DFT results

| Crystal | Space group | Method | Shear modulus [GPa] | Modulus of elasticity [GPa] | lab value |
|---|---|---|---|---|---|
| Zn12GaAl3Sb8Te10 | P21212 | r²SCAN+rVV10 | 25 | 65 | - |
| NbWSi4 | P4/mmm | r²SCAN | 177 | 414 | - |
| MoRe2B6 | R-3m | r²SCAN | 272 | 643 | - |
| Li2GeV2O8 | P-4 | r²SCAN | 16 | 41 | - |
| PaAu2Sn | Fm-3m | GGA-PBEsol | 18 | 52 | - |
| LiCo4AlO8 | F-43m | r²SCAN+U | 103 | 265 | - |
| RaSc2O4 | C2/c | r²SCAN | 65 | 167 | - |
| Sc3Zr4Tc16Zn | P3m1 | r²SCAN | 44 | 124 | - |
| 2H-GaSb | - | r²SCAN+rVV10 | 35 | 86 | GaSb (cubic, F-43m): Young's modulus = 76 GPa (298 K); GaSb (phase not stated): shear modulus = 34.2 GPa (isotropic average) |
| CaPb4Te5 | C2/m | r²SCAN+rVV10 | 26 | 65 | - |
| VCoAlB6 | Pbam | r²SCAN | 102 | 259 | - |
| A15 Nb3Bi | - | r²SCAN | 70 | 184 | - |
| CoNiB | Fmmm | r²SCAN | 125 | 323 | - |
| AlSi4C4N | R3m | r²SCAN | 181 | 428 | - |
| HfTaSb | Pnma | r²SCAN | 68 | 178 | - |
| Ho13Cr5Sb6O42 | C2/m | r²SCAN+U | 107 | 270 | - |
| YTaIr2Sb2 | I-42d | r²SCAN | 71 | 184 | - |
| Be2Ga3BO8 | R3 | r²SCAN | 70 | 184 | - |
| cubic antiperovskite Ni3ZnN | - | r²SCAN | 76 | 204 | - |
| Li2CaTiO4 | I-42m | r²SCAN | 37 | 97 | - |
| GeSiO4 | P2/c | r²SCAN | 186 | 460 | - |
| CuBe4O4F | P-3m1 | r²SCAN+U | 109 | 276 | - |
| V2Mo3O14 | Pna21 | r²SCAN+U | 37 | 87 | - |
| Cs4Hg3ZnIn2Al2Te12 | C2 | r²SCAN | 9 | 23 | - |